DFT results

The (11-20) surface of BaSrCu2Si2 (space group P-3m1) (6.1 Å film) was studied in r²SCAN, where its surface energy equals 0.9 J/m2. Within r²SCAN+D3(BJ), ordered HgSe₀.₂₅S₀.₇₅ (space group Pm, #6) (remark: doubtful: the cell and its end members may not have kept one structure) is found to have an energy of mixing from HgS and HgSe in the Pnma structure of 3.802 meV/atom. Within r²SCAN, a neutral C-site vacancy (next to 1 Mo and 3 Si) in MoSi₇C₈ (space group I-4m2, #119) (simulation box of 32 atoms) is found to have a mean outward shift of the defect site's first shell of neighbours of -0.115 Å and a largest shift of a host atom of 0.466 Å. Ta substituting for Al (site 2 of 3) in FeAl₆ (space group Cmcm, #63) (1/24 substitution) was studied in vdW-DF-C09, where its density of states within about 0.4 eV of the Fermi level equals 0.358 states/eV per atom. As substituting for P (site 5 of 5) in Ba₂P₇Br (space group P2₁/m, #11) (1/28 substitution) was studied in BLYP+D3, where its calculated widest gap near the Fermi level equals 1.691 eV and its calculated gap between filled and empty levels equals 1.691 eV. Within HSE, P substituting for O (site 3 of 6) in Bi₂S₃O₁₂ (space group C2/c, #15) (1/24 substitution) is found to have a calculated widest gap near the Fermi level of 2.656 eV, a calculated gap between filled and empty levels of 2.656 eV, a net spin moment of the cell of 1 μB and a largest spin moment on one atom of 0.426 μB. Ag substituting for Al in Ti2AlC MAX phase (space group P63/mmc) (1 in 8) was studied in HSE, where its density of states within about 0.4 eV of the Fermi level equals 0.332 states/eV per atom. Fe substituting for Pd in A15 V₃Pd (space group Pm-3n, #223) (doped with 12.5% iron) was studied in r²SCAN+rVV10+SOC, where its density of states within about 0.4 eV of the Fermi level equals 1.176 states/eV per atom. LiScTi₂O₆ (space group Pmc2₁, #26) was studied in SevenNet-l3i5 (machine-learned potential), where its volume equals 10 Å³/atom. HfTaS2Se2 (space group P2/m) was studied in vdW-DF3-opt2, where its density of states within about 0.4 eV of the Fermi level equals 0.384 states/eV per atom. Cu substituting for Ge in Ca₃ZnAl₃Ge₂ (space group P31m, #157) (1/6 substitution) was studied in HSE, where its substitution energy equals 1.1 eV. Within GGA-PBEsol, S substituting for Se (next to 1 Cr, 3 Na and 2 Sc) in Na2ScCrSe4 (space group P2/m) (1 in 16) is found to have a calculated widest gap near the Fermi level of 0.585 eV and a calculated gap between filled and empty levels of 0.585 eV.